Calculated properties

Q: What does r2SCAN meta-GGA give for FeNi6Pd (P4/mmm) (remark: metallic, and in good metals electrons carry most of the heat)?
A: The B/G ratio is 2.20, the longitudinal acoustic velocity is 5.95 km/s, the S-wave velocity V_S is 3.16 km/s, the average sound velocity is 3.53 km/s, the Θ_D is 469 K and the minimal lattice thermal conductivity (k_min) is 1.4 W/m-K.

Q: What does r2SCAN meta-GGA give for Au2PtIn (No. 123) (remark: metallic, and in good metals electrons carry most of the heat)?
A: The B/G ratio is 11.3, the longitudinal acoustic velocity is 3.27 km/s, the S-wave velocity V_S is 0.92 km/s, the average sound velocity is 1.05 km/s, the Θ_D is 120 K and the minimal lattice thermal conductivity (k_min) is 0.42 W/m-K.

Task: estimate the r2SCAN meta-GGA result for MgTiCoRh (No. 216) (remark: metallic, and in good metals electrons carry most of the heat).
Answer: B/G ratio 2.00, longitudinal acoustic velocity 5.78 km/s, S-wave velocity V_S 3.16 km/s, average sound velocity 3.53 km/s, Θ_D 437 K and minimal lattice thermal conductivity (k_min) 1.2 W/m-K

Q: What does r2SCAN meta-GGA give for Ba3Sr4In4 (Immm) (remark: metallic, and in good metals electrons carry most of the heat)?
A: The B/G ratio is 2.55, the longitudinal acoustic velocity is 2.67 km/s, the S-wave velocity V_S is 1.35 km/s, the average sound velocity is 1.52 km/s, the Θ_D is 129 K and the minimal lattice thermal conductivity (k_min) is 0.25 W/m-K.

Q: What does r2SCAN meta-GGA give for CaTi2Al20 (No. 227) (remark: metallic, and in good metals electrons carry most of the heat)?
A: The B/G ratio is 1.55, the longitudinal acoustic velocity is 7.64 km/s, the S-wave velocity V_S is 4.50 km/s, the average sound velocity is 4.99 km/s, the Θ_D is 578 K and the minimal lattice thermal conductivity (k_min) is 1.4 W/m-K.

Q: What does r2SCAN meta-GGA give for CoCu (No. 156) (remark: metallic, and in good metals electrons carry most of the heat)?
A: The B/G ratio is 2.46, the longitudinal acoustic velocity is 5.59 km/s, the S-wave velocity V_S is 2.87 km/s, the average sound velocity is 3.22 km/s, the Θ_D is 429 K and the minimal lattice thermal conductivity (k_min) is 1.3 W/m-K.

Q: What does r2SCAN meta-GGA give for CoMnS4 (No. 14)?
A: The B/G ratio is 1.28, the longitudinal acoustic velocity is 6.79 km/s, the S-wave velocity V_S is 4.20 km/s, the average sound velocity is 4.63 km/s, the Θ_D is 569 K and the minimal lattice thermal conductivity (k_min) is 1.4 W/m-K.

Task: estimate the r2SCAN meta-GGA result for CeZnGa (No. 194) (remark: metallic, and in good metals electrons carry most of the heat).
Answer: B/G ratio 1.24, longitudinal acoustic velocity 4.34 km/s, S-wave velocity V_S 2.70 km/s, average sound velocity 2.98 km/s, Θ_D 316 K and minimal lattice thermal conductivity (k_min) 0.69 W/m-K

Q: What does r2SCAN+rVV10 give for AgAuF5 (No. 15)?
A: The B/G ratio is 2.99, the longitudinal acoustic velocity is 2.72 km/s, the S-wave velocity V_S is 1.31 km/s, the average sound velocity is 1.47 km/s, the Θ_D is 185 K and the minimal lattice thermal conductivity (k_min) is 0.53 W/m-K.

Task: estimate the r2SCAN+rVV10 result for C16H12N2NiO5 (P-1).
Answer: B/G ratio 2.23, longitudinal acoustic velocity 3.61 km/s, S-wave velocity V_S 1.91 km/s, average sound velocity 2.14 km/s, Θ_D 295 K and minimal lattice thermal conductivity (k_min) 0.89 W/m-K

Q: What does r2SCAN meta-GGA give for Sm3InS6 (No. 58)?
A: The B/G ratio is 2.06, the longitudinal acoustic velocity is 4.94 km/s, the S-wave velocity V_S is 2.68 km/s, the average sound velocity is 2.99 km/s, the Θ_D is 316 K and the minimal lattice thermal conductivity (k_min) is 0.72 W/m-K.

Task: estimate the r2SCAN+rVV10 result for C12H12BiBr3N2 (No. 2).
Answer: B/G ratio 2.17, longitudinal acoustic velocity 3.00 km/s, S-wave velocity V_S 1.60 km/s, average sound velocity 1.79 km/s, Θ_D 228 K and minimal lattice thermal conductivity (k_min) 0.63 W/m-K

Task: estimate the r2SCAN meta-GGA result for Mg2Ni3Ga (No. 194) (remark: metallic, and in good metals electrons carry most of the heat).
Answer: B/G ratio 1.91, longitudinal acoustic velocity 5.94 km/s, S-wave velocity V_S 3.30 km/s, average sound velocity 3.67 km/s, Θ_D 460 K and minimal lattice thermal conductivity (k_min) 1.2 W/m-K

Task: estimate the r2SCAN meta-GGA result for Zr6FeNi (No. 38) (remark: metallic, and in good metals electrons carry most of the heat).
Answer: B/G ratio 3.10, longitudinal acoustic velocity 4.57 km/s, S-wave velocity V_S 2.17 km/s, average sound velocity 2.44 km/s, Θ_D 267 K and minimal lattice thermal conductivity (k_min) 0.67 W/m-K

Task: estimate the r2SCAN meta-GGA result for Ga2Ge2O7 (P21/c).
Answer: B/G ratio 2.09, longitudinal acoustic velocity 6.20 km/s, S-wave velocity V_S 3.35 km/s, average sound velocity 3.74 km/s, Θ_D 487 K and minimal lattice thermal conductivity (k_min) 1.4 W/m-K

Q: What does r2SCAN+rVV10 give for C7H4O2SZn (No. 15)?
A: The B/G ratio is 2.57, the longitudinal acoustic velocity is 2.84 km/s, the S-wave velocity V_S is 1.44 km/s, the average sound velocity is 1.61 km/s, the Θ_D is 212 K and the minimal lattice thermal conductivity (k_min) is 0.62 W/m-K.